Calculated properties

Ag2MgSiSeS3 in Cm
functional: DFT (r2SCAN)
calculated smallest valence-to-conduction band separation at the same k-point: 1.82 eV

BaBi$_3$Fe$_3$O$_{12}$Ti in R3
functional: Boltzmann equation in r2SCAN+U
remark: without scattering by spins
ratio of maximum to minimum directional lattice thermal conductivity at 300 K from the Boltzmann transport equation with r2SCAN+U: 1.10
lowest directional κ$_L$ at 300 K (r2SCAN+U, phonon BTE): 1.84 W/(m·K)
r2SCAN+U direction-averaged lattice thermal conductivity κ$_L$ at 300 K: 1.91 W/(m·K)

cubic boron antimonide
functional: DFT (r2SCAN)
E$_f$: 0.30 eV atom⁻¹

Ga$_3$RhSc in Pnma, spin-orbit: if heavy
functional: DFT (r2SCAN)
Allen-Dynes logarithmic average frequency ω$_{ln}$ (r2SCAN, any SOC correction included): 12.0 meV
clean-limit London penetration depth (r2SCAN, with any spin-orbit correction): 70 nm
intrinsic coherence length ξ$_0$ (r²SCAN, SOC-corrected where applicable): 558 nm
λ⟨ω²⟩ (r2SCAN, with any SOC correction): 115 meV²